* In₂ZrSe₃ [No. 11]: r2SCAN+rVV10 volume 27.1 Å³ per atom